Relaxed structures from a DFT study of these cases:
- bis(ethylcyclopentadienyl)ruthenium adsorbed on a full inhibitor layer of thiophene (bound by thiophene → C4H3S* + ½ H2; 4.7 per nm²) on bare Cu(111)
- the reaction Ru(EtCp)2 → C14H17Ru* + H* (by C-H scission; Ru(EtCp)2 = bis(ethylcyclopentadienyl)ruthenium) at a full inhibitor layer of thiophene (bound by thiophene → C4H3S* + ½ H2; 4.7 per nm²) on bare Cu(111)
- bis(ethylcyclopentadienyl)ruthenium adsorbed on a full inhibitor layer of thiophene (bound by thiophene → C4H3S* + ½ H2; 4.7 per nm²), less one molecule per cell, on bare Cu(111)
- the reaction Ru(EtCp)2 → C14H17Ru* + H* (by C-H scission; Ru(EtCp)2 = bis(ethylcyclopentadienyl)ruthenium) at a full inhibitor layer of thiophene (bound by thiophene → C4H3S* + ½ H2; 4.7 per nm²), less one molecule per cell, on bare Cu(111)

They can include metastable forms and reference structures, such as a clean host or a free molecule. Learned potentials proposed many of the starting structures, and made any amorphous part.

A slab (C38Cu108H36RuS6), relaxed in r2SCAN+rVV10 with the first 54 atoms held:
189
Lattice="13.0813 0 0 -6.5407 11.3288 0 0 0 30" pbc="T T F"
Cu 2.907 0 6
Cu 7.267 0 6
Cu 11.628 0 6
Cu 0.727 1.259 6
Cu 5.087 1.259 6
Cu 9.448 1.259 6
Cu -1.454 2.518 6
Cu 2.907 2.518 6
Cu 7.267 2.518 6
Cu 0.727 3.776 6
Cu 5.087 3.776 6
Cu 9.448 3.776 6
Cu -1.454 5.035 6
Cu 2.907 5.035 6
Cu 7.267 5.035 6
Cu -3.634 6.294 6
Cu 0.727 6.294 6
Cu 5.087 6.294 6
Cu -1.454 7.553 6
Cu 2.907 7.553 6
Cu 7.267 7.553 6
Cu -3.634 8.811 6
Cu 0.727 8.811 6
Cu 5.087 8.811 6
Cu -5.814 10.07 6
Cu -1.453 10.07 6
Cu 2.907 10.07 6
Cu 1.454 0 8.056
Cu 5.814 0 8.056
Cu 10.174 0 8.056
Cu -0.727 1.259 8.056
Cu 3.634 1.259 8.056
Cu 7.994 1.259 8.056
Cu 1.454 2.518 8.056
Cu 5.814 2.518 8.056
Cu 10.174 2.518 8.056
Cu -0.727 3.776 8.056
Cu 3.634 3.776 8.056
Cu 7.994 3.776 8.056
Cu -2.907 5.035 8.056
Cu 1.454 5.035 8.056
Cu 5.814 5.035 8.056
Cu -0.727 6.294 8.056
Cu 3.634 6.294 8.056
Cu 7.994 6.294 8.056
Cu -2.907 7.553 8.056
Cu 1.454 7.553 8.056
Cu 5.814 7.553 8.056
Cu -5.087 8.811 8.056
Cu -0.727 8.811 8.056
Cu 3.634 8.811 8.056
Cu -2.907 10.07 8.056
Cu 1.454 10.07 8.056
Cu 5.814 10.07 8.056
Cu 6.505 1.243 10.091
Cu 2.186 1.257 10.091
Cu 10.892 1.278 10.129
Cu -0.026 2.508 10.093
Cu 4.353 2.503 10.103
Cu 8.731 2.476 10.103
Cu -2.176 3.769 10.094
Cu 2.188 3.752 10.088
Cu 6.513 3.756 10.077
Cu 0.002 5.046 10.142
Cu 4.381 5.04 10.127
Cu 8.717 5.022 10.059
Cu -2.166 6.265 10.125
Cu 2.18 6.29 10.079
Cu 6.535 6.299 10.084
Cu -0.009 7.531 10.107
Cu 8.7 7.56 10.131
Cu -2.193 8.781 10.091
Cu 2.201 8.822 10.129
Cu 6.526 8.794 10.115
Cu -4.358 10.04 10.09
Cu -0.025 10.037 10.096
Cu 4.34 10.057 10.119
Cu -2.18 11.305 10.127
Cu 2.172 11.318 10.087
Cu 6.532 11.319 10.068
Cu 4.341 7.537 10.161
Cu 7.272 4.973 12.042
Cu 11.678 0.028 12.077
Cu 0.729 1.251 12.102
Cu 7.269 2.479 12.066
Cu 0.775 3.746 12.074
Cu 9.403 3.761 12.081
Cu 2.924 4.997 12.062
Cu 9.423 6.243 12.061
Cu 0.709 8.824 12.083
Cu -5.822 10.09 12.101
Cu -3.687 11.31 12.078
Cu 0.637 11.308 12.063
Cu 5.042 1.214 12.226
Cu 9.431 1.231 12.218
Cu -1.441 2.526 12.248
Cu 2.907 2.506 12.199
Cu 5.095 3.746 12.164
Cu -1.455 4.979 12.231
Cu 5.111 6.23 12.213
Cu 0.743 6.292 12.22
Cu -1.451 7.505 12.153
Cu 7.27 7.537 12.191
Cu 2.861 7.557 12.197
Cu -3.66 8.822 12.216
Cu 5.065 8.871 12.161
Cu -1.477 9.998 12.187
Cu 2.868 10.134 12.256
C 1.734 7.004 13.848
C 5.934 6.981 13.823
C 9.431 0.045 13.906
C 4.43 2.132 13.867
C -1.624 3.616 13.907
C -2.565 8.851 13.856
H 7.865 6.127 14.404
H 11.514 0 14.528
H 2.494 1.375 14.545
C 7.14 6.925 14.535
S 5.019 8.326 14.486
S 5.572 3.234 14.625
H 0.395 4.094 14.578
S -2.324 7.281 14.604
H 0.777 8.827 14.583
H -2.22 10.877 14.6
C 3.331 2.041 14.733
S 9.92 3.623 14.745
S 2.582 5.723 14.673
C 10.475 0.097 14.834
S 7.952 0.283 14.807
C -0.66 4.036 14.826
C 1.336 7.926 14.819
C -2.155 9.811 14.788
C 7.308 7.943 15.516
C 6.251 8.803 15.588
C 3.412 2.831 15.904
H 0.011 0.647 16.012
C 4.575 3.55 15.983
C -1.671 9.289 16.01
C -1.151 4.373 16.106
C 1.712 7.603 16.138
C -1.704 7.921 16.067
H 8.187 8.025 16.146
C 10.094 0.309 16.173
C 10.571 4.208 16.216
C 2.399 6.415 16.225
C 8.732 0.425 16.319
H 6.116 9.632 16.27
H -4.287 10.547 16.478
H 2.643 2.841 16.667
H 4.907 4.212 16.77
H -1.305 9.908 16.82
C 0.649 0.73 16.879
H -0.517 4.717 16.915
H -1.391 7.269 16.868
H 10.797 0.39 16.995
H 1.485 8.226 16.995
H 9.943 4.377 17.078
H 2.804 5.939 17.106
C -4.7 11.31 17.124
H 8.169 0.604 17.225
H 4.975 0.794 17.361
C 0.472 1.647 17.959
H -0.34 2.351 18.058
H 6.525 8.101 18.199
H 4.367 9.691 18.236
C 2.417 0.435 18.356
C 4.899 0.832 18.45
H -3.831 8.378 18.452
H 4.781 1.882 18.724
H -2.657 10.273 18.72
Ru -6.101 10.943 18.763
H 5.837 0.47 18.879
C 1.563 1.468 18.866
C 6.322 8.86 18.938
C 3.716 -0.001 18.952
H 8.454 6.898 18.981
C 5.176 9.71 18.952
C -4.002 7.729 19.314
H -3.041 7.315 19.626
H 1.721 2.012 19.786
H 3.655 0.073 20.043
C 7.151 9.186 20.057
C 5.285 10.573 20.085
H 11.117 0.004 20.378
C -4.662 8.497 20.453
C 6.501 10.25 20.763
H -3.966 9.239 20.857
H 8.203 7.806 21.277
H 6.874 10.727 21.658

A slab (C38Cu108H36RuS6), relaxed in r2SCAN+rVV10 with the first 54 atoms held:
189
Lattice="13.0813 0 0 -6.5407 11.3288 0 0 0 30" pbc="T T F"
Cu 2.907 0 6
Cu 7.267 0 6
Cu 11.628 0 6
Cu 0.727 1.259 6
Cu 5.087 1.259 6
Cu 9.448 1.259 6
Cu -1.454 2.518 6
Cu 2.907 2.518 6
Cu 7.267 2.518 6
Cu 0.727 3.776 6
Cu 5.087 3.776 6
Cu 9.448 3.776 6
Cu -1.454 5.035 6
Cu 2.907 5.035 6
Cu 7.267 5.035 6
Cu -3.634 6.294 6
Cu 0.727 6.294 6
Cu 5.087 6.294 6
Cu -1.454 7.553 6
Cu 2.907 7.553 6
Cu 7.267 7.553 6
Cu -3.634 8.811 6
Cu 0.727 8.811 6
Cu 5.087 8.811 6
Cu -5.814 10.07 6
Cu -1.453 10.07 6
Cu 2.907 10.07 6
Cu 1.454 0 8.056
Cu 5.814 0 8.056
Cu 10.174 0 8.056
Cu -0.727 1.259 8.056
Cu 3.634 1.259 8.056
Cu 7.994 1.259 8.056
Cu 1.454 2.518 8.056
Cu 5.814 2.518 8.056
Cu 10.174 2.518 8.056
Cu -0.727 3.776 8.056
Cu 3.634 3.776 8.056
Cu 7.994 3.776 8.056
Cu -2.907 5.035 8.056
Cu 1.454 5.035 8.056
Cu 5.814 5.035 8.056
Cu -0.727 6.294 8.056
Cu 3.634 6.294 8.056
Cu 7.994 6.294 8.056
Cu -2.907 7.553 8.056
Cu 1.454 7.553 8.056
Cu 5.814 7.553 8.056
Cu -5.087 8.811 8.056
Cu -0.727 8.811 8.056
Cu 3.634 8.811 8.056
Cu -2.907 10.07 8.056
Cu 1.454 10.07 8.056
Cu 5.814 10.07 8.056
Cu 6.505 1.243 10.091
Cu 2.186 1.257 10.092
Cu 10.893 1.278 10.129
Cu -0.026 2.508 10.094
Cu 4.353 2.503 10.102
Cu 8.732 2.476 10.103
Cu -2.176 3.769 10.094
Cu 2.188 3.752 10.089
Cu 6.512 3.756 10.077
Cu 0.002 5.045 10.144
Cu 4.38 5.039 10.126
Cu 8.718 5.021 10.059
Cu -2.165 6.265 10.126
Cu 2.18 6.29 10.079
Cu 6.535 6.299 10.083
Cu -0.009 7.53 10.109
Cu 8.7 7.56 10.13
Cu -2.192 8.781 10.092
Cu 2.202 8.821 10.13
Cu 6.526 8.794 10.115
Cu -4.358 10.039 10.091
Cu -0.025 10.037 10.096
Cu 4.341 10.057 10.119
Cu -2.18 11.305 10.127
Cu 2.173 11.318 10.087
Cu 6.533 11.319 10.068
Cu 4.341 7.536 10.161
Cu 7.273 4.972 12.04
Cu 11.678 0.027 12.076
Cu 0.729 1.251 12.103
Cu 7.27 2.478 12.066
Cu 0.775 3.745 12.076
Cu 9.404 3.761 12.082
Cu 2.924 4.996 12.063
Cu 9.424 6.241 12.06
Cu 0.708 8.824 12.083
Cu -5.822 10.089 12.101
Cu -3.687 11.31 12.079
Cu 0.638 11.308 12.063
Cu 5.042 1.215 12.226
Cu 9.432 1.23 12.217
Cu -1.441 2.525 12.248
Cu 2.908 2.505 12.201
Cu 5.094 3.745 12.164
Cu -1.454 4.978 12.233
Cu 5.111 6.227 12.21
Cu 0.743 6.291 12.223
Cu -1.451 7.505 12.158
Cu 7.272 7.536 12.19
Cu 2.861 7.552 12.198
Cu -3.661 8.821 12.216
Cu 5.064 8.87 12.159
Cu -1.476 10 12.186
Cu 2.868 10.133 12.255
C 5.935 6.975 13.818
C 9.434 0.041 13.906
C 4.435 2.135 13.869
C -1.626 3.611 13.909
C 1.74 6.987 13.852
C -2.565 8.843 13.854
H 7.869 6.128 14.399
C 7.144 6.927 14.525
S 5.021 8.323 14.476
H 4.976 11.324 14.529
H 2.506 1.374 14.557
S 5.585 3.23 14.626
H 0.393 4.072 14.588
S -2.31 7.276 14.603
H 0.821 8.833 14.577
H -2.212 10.872 14.589
C 3.345 2.036 14.746
S 9.916 3.624 14.743
S 2.578 5.703 14.682
C 10.478 0.096 14.834
S 7.956 0.285 14.805
C -0.661 4.019 14.834
C 1.368 7.926 14.817
C -2.14 9.806 14.776
C 7.315 7.952 15.5
C 6.256 8.81 15.57
C 3.438 2.815 15.923
H 0.024 0.631 16.028
C 4.603 3.533 15.998
C -1.632 9.288 15.991
C -1.154 4.351 16.115
C 1.755 7.612 16.135
C -1.664 7.92 16.052
H 8.195 8.038 16.127
C 10.096 0.315 16.173
C 10.567 4.197 16.219
C 2.424 6.415 16.227
C 8.734 0.433 16.317
H 6.121 9.64 16.251
H -4.274 10.521 16.479
H 2.678 2.817 16.695
H 4.942 4.187 16.788
H -1.334 7.271 16.849
H -1.252 9.909 16.793
C 0.666 0.706 16.894
H -0.52 4.687 16.928
H 10.798 0.399 16.995
H 1.548 8.248 16.987
H 9.937 4.365 17.081
H 2.833 5.944 17.108
C -4.683 11.28 17.131
H 8.171 0.619 17.221
H 4.993 0.78 17.395
C 0.491 1.611 17.987
H -0.326 2.309 18.1
H 6.488 8.09 18.14
H 4.364 9.726 18.234
C 2.435 0.39 18.369
H -3.825 8.343 18.379
C 4.914 0.79 18.484
H -2.637 10.222 18.703
H 4.79 1.833 18.785
H 8.416 6.864 18.839
Ru -6.083 10.903 18.761
H 5.853 0.424 18.908
C 1.581 1.419 18.892
C 6.306 8.834 18.9
C 5.178 9.709 18.945
C -2.808 11.27 18.961
C -4.018 7.662 19.21
H -3.071 7.209 19.509
H 1.735 1.943 19.825
C 7.158 9.121 20.015
C 5.321 10.548 20.093
H -2.874 11.316 20.053
C -4.664 8.399 20.379
H 4.639 11.327 20.403
H -3.955 9.113 20.809
C 6.54 10.186 20.75
H 8.193 7.68 21.179
H -6.14 10.646 21.642

A slab (C38Cu108H36RuS6), relaxed in r2SCAN+rVV10 with the first 54 atoms held:
189
Lattice="13.0813 0 0 -6.5407 11.3288 0 0 0 30" pbc="T T F"
Cu 2.907 0 6
Cu 7.267 0 6
Cu 11.628 0 6
Cu 0.727 1.259 6
Cu 5.087 1.259 6
Cu 9.448 1.259 6
Cu -1.454 2.518 6
Cu 2.907 2.518 6
Cu 7.267 2.518 6
Cu 0.727 3.776 6
Cu 5.087 3.776 6
Cu 9.448 3.776 6
Cu -1.454 5.035 6
Cu 2.907 5.035 6
Cu 7.267 5.035 6
Cu -3.634 6.294 6
Cu 0.727 6.294 6
Cu 5.087 6.294 6
Cu -1.454 7.553 6
Cu 2.907 7.553 6
Cu 7.267 7.553 6
Cu -3.634 8.811 6
Cu 0.727 8.811 6
Cu 5.087 8.811 6
Cu -5.814 10.07 6
Cu -1.453 10.07 6
Cu 2.907 10.07 6
Cu 1.454 0 8.056
Cu 5.814 0 8.056
Cu 10.174 0 8.056
Cu -0.727 1.259 8.056
Cu 3.634 1.259 8.056
Cu 7.994 1.259 8.056
Cu 1.454 2.518 8.056
Cu 5.814 2.518 8.056
Cu 10.174 2.518 8.056
Cu -0.727 3.776 8.056
Cu 3.634 3.776 8.056
Cu 7.994 3.776 8.056
Cu -2.907 5.035 8.056
Cu 1.454 5.035 8.056
Cu 5.814 5.035 8.056
Cu -0.727 6.294 8.056
Cu 3.634 6.294 8.056
Cu 7.994 6.294 8.056
Cu -2.907 7.553 8.056
Cu 1.454 7.553 8.056
Cu 5.814 7.553 8.056
Cu -5.087 8.811 8.056
Cu -0.727 8.811 8.056
Cu 3.634 8.811 8.056
Cu -2.907 10.07 8.056
Cu 1.454 10.07 8.056
Cu 5.814 10.07 8.056
Cu 8.739 0.014 10.104
Cu 6.555 1.225 10.095
Cu 10.895 1.243 10.079
Cu 0.01 2.474 10.089
Cu 4.355 2.501 10.098
Cu 8.724 2.506 10.082
Cu -2.176 3.782 10.115
Cu 2.195 3.769 10.116
Cu 6.498 3.768 10.084
Cu -0.017 5.027 10.106
Cu 8.733 5.006 10.116
Cu -2.199 6.272 10.08
Cu 2.169 6.271 10.064
Cu 6.53 6.297 10.073
Cu -0.024 7.527 10.132
Cu 4.364 7.537 10.081
Cu 8.682 7.545 10.141
Cu -2.207 8.771 10.102
Cu 2.165 8.805 10.079
Cu 6.552 8.814 10.129
Cu -4.375 10.081 10.115
Cu 0.002 10.065 10.086
Cu 4.328 10.063 10.1
Cu -6.528 11.306 10.102
Cu -2.213 11.316 10.103
Cu 2.202 1.27 10.159
Cu 4.346 5.037 10.171
Cu 7.25 4.998 12.042
Cu 2.918 7.56 12.041
Cu 5.154 1.168 12.077
Cu -1.407 2.491 12.075
Cu 7.231 2.531 12.057
Cu 0.695 3.71 12.066
Cu 9.382 6.307 12.131
Cu -3.702 8.839 12.128
Cu 0.699 8.76 12.109
Cu 5.042 8.868 12.081
Cu -1.47 10.016 12.05
Cu 5.1 11.316 12.09
Cu 7.345 0.018 12.163
Cu 0.752 1.204 12.186
Cu 9.503 1.287 12.191
Cu 2.914 2.547 12.243
Cu 5.055 3.748 12.209
Cu 9.454 3.733 12.196
Cu -1.456 5.041 12.208
Cu 2.862 5.095 12.219
Cu 0.752 6.278 12.154
Cu 5.093 6.297 12.19
Cu -1.517 7.493 12.178
Cu 7.183 7.534 12.248
Cu 2.867 10.057 12.199
Cu 7.254 10.074 12.304
Cu -3.654 11.301 12.266
C 9.596 2.453 13.839
C 1.817 5.916 13.839
C 1.588 10.464 13.835
C 4.056 2.916 13.866
C -1.936 6.115 13.852
C 6.03 6.885 13.885
H -2.508 8.819 14.069
H 0.882 1.87 14.195
S 4.683 1.381 14.406
H 2.623 7.834 14.511
H 8.098 7.829 14.528
S 0.123 9.753 14.465
H -1.428 2.544 14.576
H 6.931 5.022 14.567
S 9.651 5.601 14.597
S 8.067 2.522 14.666
S 1.142 4.578 14.717
H -0.181 7.075 14.698
H 5.648 11.227 14.725
C 10.594 2.546 14.81
C 6.431 5.945 14.836
C 2.203 6.874 14.784
S 5.236 8.176 14.755
C -3.205 9.148 14.826
Ru -4.722 10.731 14.754
H 3.404 11.138 14.827
C 4.243 3.813 14.917
H 3.937 4.848 14.866
C -1.172 6.687 14.87
C 2.435 10.665 14.927
C 0.792 1.33 15.137
C -4.489 8.602 15.085
C 12.87 0.348 15.439
C -2.933 10.113 15.842
C 5.242 1.958 15.913
H -2.023 10.679 15.939
C 10.13 2.672 16.133
C 4.881 3.273 16.057
C 1.976 6.512 16.126
C -1.765 6.696 16.149
C 0.648 9.736 16.097
C 8.758 2.682 16.222
C -3.02 6.147 16.159
C 6.105 6.259 16.17
C 1.913 10.26 16.176
C 1.394 5.273 16.251
C 5.413 7.438 16.284
C -4.978 9.22 16.273
C 1.18 1.923 16.377
H 1.983 2.637 16.489
H 5.724 1.306 16.625
H 7.154 9.015 16.734
C 12.64 0.389 16.843
C -3.989 10.096 16.799
H 0.013 9.366 16.888
H 4.579 10.247 16.905
H 10.794 2.765 16.983
H 5.052 3.837 16.965
H 6.369 5.639 17.017
H 9.384 6.012 16.989
H -1.27 7.078 17.034
H 2.222 7.148 16.967
H 8.141 2.764 17.105
H 2.441 10.378 17.113
H 1.095 4.757 17.151
H 5.039 7.905 17.184
C 0.398 1.377 17.393
C 5.204 10.802 17.61
H 3.438 1.237 17.851
H 5.819 10.044 18.122
H 10.166 0.841 18.203
C -3.983 10.622 18.193
H -1.936 11.327 18.327
H 0.494 1.605 18.448
H -4.983 10.979 18.446
C 3.589 0.368 18.491
C 10.876 0.155 18.666
H -3.802 9.755 18.843
H 3.773 10.747 19.246
H 11.487 0.728 19.367
H 3.52 0.688 19.532

A slab (C38Cu108H36RuS6), relaxed in r2SCAN+rVV10 with the first 54 atoms held:
189
Lattice="13.0813 0 0 -6.5407 11.3288 0 0 0 30" pbc="T T F"
Cu 2.907 0 6
Cu 7.267 0 6
Cu 11.628 0 6
Cu 0.727 1.259 6
Cu 5.087 1.259 6
Cu 9.448 1.259 6
Cu -1.454 2.518 6
Cu 2.907 2.518 6
Cu 7.267 2.518 6
Cu 0.727 3.776 6
Cu 5.087 3.776 6
Cu 9.448 3.776 6
Cu -1.454 5.035 6
Cu 2.907 5.035 6
Cu 7.267 5.035 6
Cu -3.634 6.294 6
Cu 0.727 6.294 6
Cu 5.087 6.294 6
Cu -1.454 7.553 6
Cu 2.907 7.553 6
Cu 7.267 7.553 6
Cu -3.634 8.811 6
Cu 0.727 8.811 6
Cu 5.087 8.811 6
Cu -5.814 10.07 6
Cu -1.453 10.07 6
Cu 2.907 10.07 6
Cu 1.454 0 8.056
Cu 5.814 0 8.056
Cu 10.174 0 8.056
Cu -0.727 1.259 8.056
Cu 3.634 1.259 8.056
Cu 7.994 1.259 8.056
Cu 1.454 2.518 8.056
Cu 5.814 2.518 8.056
Cu 10.174 2.518 8.056
Cu -0.727 3.776 8.056
Cu 3.634 3.776 8.056
Cu 7.994 3.776 8.056
Cu -2.907 5.035 8.056
Cu 1.454 5.035 8.056
Cu 5.814 5.035 8.056
Cu -0.727 6.294 8.056
Cu 3.634 6.294 8.056
Cu 7.994 6.294 8.056
Cu -2.907 7.553 8.056
Cu 1.454 7.553 8.056
Cu 5.814 7.553 8.056
Cu -5.087 8.811 8.056
Cu -0.727 8.811 8.056
Cu 3.634 8.811 8.056
Cu -2.907 10.07 8.056
Cu 1.454 10.07 8.056
Cu 5.814 10.07 8.056
Cu 2.145 1.238 10.065
Cu 6.52 1.235 10.1
Cu -0.027 2.477 10.136
Cu 4.342 2.493 10.084
Cu 8.725 2.473 10.094
Cu 2.172 3.753 10.065
Cu 6.508 3.753 10.073
Cu 10.907 3.763 10.079
Cu 0 5.046 10.116
Cu 4.376 5.029 10.134
Cu 8.71 5.025 10.055
Cu -2.176 6.272 10.107
Cu 2.178 6.293 10.073
Cu 6.529 6.299 10.081
Cu 0 7.529 10.107
Cu 8.698 7.565 10.123
Cu -2.188 8.791 10.081
Cu 2.212 8.81 10.129
Cu 6.525 8.803 10.119
Cu -4.366 10.056 10.094
Cu -0.019 10.053 10.111
Cu -2.172 11.325 10.143
Cu 2.169 11.31 10.102
Cu 6.531 11.325 10.095
Cu 10.897 1.263 10.188
Cu 4.336 7.539 10.155
Cu 4.361 10.079 10.155
Cu 9.397 3.768 12.048
Cu 2.885 4.969 12.046
Cu 7.254 4.976 12.037
Cu 2.891 0.007 12.08
Cu 2.847 2.487 12.107
Cu 7.292 2.493 12.064
Cu 0.728 3.752 12.059
Cu 9.419 6.26 12.057
Cu -1.431 7.511 12.127
Cu 0.708 8.797 12.064
Cu 7.252 10.063 12.114
Cu 0.652 11.32 12.129
Cu 11.7 0.054 12.213
Cu 9.415 1.231 12.216
Cu 5.024 3.719 12.173
Cu -1.462 5.03 12.171
Cu 5.109 6.218 12.196
Cu 0.763 6.262 12.225
Cu 2.855 7.506 12.231
Cu 7.262 7.536 12.191
Cu -3.659 8.823 12.17
Cu 5.064 8.823 12.166
Cu -1.499 10.015 12.187
Cu 2.922 10.082 12.219
Cu 0.693 1.218 12.317
Cu 5.087 1.287 12.252
Cu -1.479 2.6 12.295
H 2.282 1.216 13.054
C 5.926 6.982 13.807
C -2.661 9.05 13.849
C 5.052 2.494 13.899
C -1.613 3.906 13.898
C 1.976 6.637 13.884
C 2.466 11.067 13.864
C -0.024 0.102 14.076
H -5.833 10.627 14.242
H 5.552 10.973 14.328
H 7.849 6.104 14.376
H 0.841 2.06 14.545
S 6.429 3.369 14.535
S 0.855 10.715 14.474
H 0.374 4.443 14.62
C 7.102 6.869 14.561
S -2.336 7.503 14.602
S 4.965 8.245 14.563
H -2.512 11.09 14.6
H 10.587 1.006 14.67
S 9.903 3.959 14.68
S 2.936 5.393 14.662
H 0.623 8.13 14.7
C 9.582 0.621 14.78
C -0.686 4.375 14.834
C -2.378 10.034 14.795
H 3.239 1.773 14.876
C 1.305 7.318 14.901
C 0.243 1.273 15.032
C 4.187 2.286 14.976
H -0.699 1.779 15.255
C 7.215 7.776 15.648
C 7.519 0.416 15.838
C 6.135 8.605 15.765
C 8.754 0.996 15.867
C -1.909 9.55 16.04
C 5.829 3.456 16.133
C -1.221 4.743 16.086
C -1.828 8.184 16.093
C 4.617 2.815 16.211
C -2.583 4.58 16.155
C 2.445 5.809 16.244
C 1.576 6.872 16.21
H -4.788 10.229 16.188
C 0.959 0.987 16.324
H 8.07 7.806 16.314
H 6.698 0.547 16.527
H 5.984 9.403 16.477
H 9.06 1.691 16.637
C -4.847 11.159 16.73
H 6.374 3.968 16.911
H -0.616 5.115 16.904
H -1.517 7.559 16.915
H -1.663 10.194 16.875
H 9.841 4.784 16.988
H 4.038 2.729 17.123
H 2.837 5.281 17.101
H 1.156 7.331 17.098
C 1.182 1.996 17.321
H 0.768 2.994 17.292
H 4.058 10.927 17.427
H 10.68 2.413 17.768
C 2.369 0.122 17.955
Ru 0.226 0.309 18.299
C 2.053 1.466 18.322
C 4.67 11.029 18.313
H -3.54 10.771 18.506
H 5.536 8.977 18.588
C 10.686 2.206 18.841
C 5.454 9.999 18.922
H 8.659 1.428 18.959
C 11.366 0.898 19.084
H 2.408 1.985 19.2
H 8.766 3.181 19.171
H 11.276 3.006 19.298
C 9.259 2.231 19.393
C 6.094 10.552 20.071
C 12.242 0.592 20.174
H 9.257 2.096 20.476
H 6.756 10.026 20.742
H -0.524 1.29 20.936
